DFT results

## Hf₀.₅Zr₀.₅O₂ in the tetragonal P42/nmc structure with Y replacing 6.25% of the cations, charge-balanced by vacancies on 1.56% of the O sites, clamped to the polar phase's (111) plane at +3% biaxial strain, in its own lowest orientation, one quasi-random Hf15Zr15Y2O63 cell
HSE06 on r²SCAN+rVV10 geometries results
remark: the same calculation in r2SCAN+rVV10 missed its lab check; the tetragonal cell is distorted, and is tetragonal only on average
energy difference from the polar Pca2_1 film, E − E_film(Pca2_1): -11.4 meV per formula unit